Simulation summary

Calculations on Mn3AlC [Pm-3m, #221] with r2SCAN yield a rigidity modulus of 78 GPa and an E of 192 GPa.
With r2SCAN, we obtain for ilmenite-type MgSnO3 [R-3] a rigidity modulus of 85 GPa and an E of 216 GPa.
Calculations on Sc3MgRh4 [R-3m, #166] with r2SCAN yield a rigidity modulus of 65 GPa and an E of 169 GPa.
Calculations on ScInS3 [I41/amd, #141] with r²SCAN+rVV10 yield a rigidity modulus of 24 GPa and an E of 64 GPa.